Computed values

1. HBr surface species on a NbSi2(10-12) slab with silicon termination: r2SCAN+rVV10//rev-vdW-DF2 (remark: the same calculation in rev-vdW-DF2 missed its lab check on binding energies) ΔG_ads (harmonic approximation, 200 °C, 10 Pa) 0.74 eV, ΔG_ads (harmonic approximation, 300 °C, 10 Pa) 0.94 eV, ΔG_ads (harmonic approximation, 400 °C, 10 Pa) 1.14 eV
2. NH3 adsorbed on the Ru(0001) surface: r2SCAN+rVV10//rev-vdW-DF2 (remark: the same calculation in rev-vdW-DF2 missed its lab check on binding energies) ΔG_ads (harmonic approximation, 200 °C, 10 Pa) -0.17 eV, ΔG_ads (harmonic approximation, 300 °C, 10 Pa) 0.04 eV, ΔG_ads (harmonic approximation, 400 °C, 10 Pa) 0.26 eV
3. cyclo[C(CH2CH3)(SiH3)CHCHCHCH] adsorbed on Ni/Si-terminated NiSi(010) (axes b < a < c): RPBE//rev-vdW-DF2 (remark: the same calculation in rev-vdW-DF2 missed its lab check on binding energies) ΔG_ads (harmonic approximation, 200 °C, 10 Pa) 0.65 eV, ΔG_ads (harmonic approximation, 300 °C, 10 Pa) 0.98 eV, ΔG_ads (harmonic approximation, 400 °C, 10 Pa) 1.31 eV
4. CH2CHCCH* on Al/Rh-terminated RhAl(110): optB88-vdW//rev-vdW-DF2 (remark: the same calculation in rev-vdW-DF2 missed its lab check on binding energies) ΔG_ads (harmonic approximation, 200 °C, 10 Pa) -0.72 eV, ΔG_ads (harmonic approximation, 300 °C, 10 Pa) -0.42 eV, ΔG_ads (harmonic approximation, 400 °C, 10 Pa) -0.12 eV